First-principles data

Formula  Symmetry  System  Method  Remark  Energy relative to the ferromagnetically initialized state [meV per Co atom]
Co3Pd  C2/m  no spin  PBE  doubtful: it includes the strain energy of another functional's geometry  294.8
shandite-type Co3Sn2S2  -  non-spin-polarized  PBE  -  17.75